Simulation summary

Compound, Symmetry, Case, Theory, "Closest bismuth–nitrogen distance, charge state -2 [Å]", off-center displacement of Bi (charge state -2) [Å], "Closest bismuth–nitrogen distance, charge state -3 [Å]", off-center displacement of Bi (charge state -3) [Å]
Si2CN4, Aea2, Bi on Si's site, DFT-HSE06, 2.24, 1.09, 2.24, 1.25